Computed values

compound, symmetry, system, functional, lattice thermal conductivity along c at 60 K by the Boltzmann equation in HSE06 [W/(m K)]
BaMgSi, Pnma, temperature: 60, HSE06 hybrid DFT, 19.17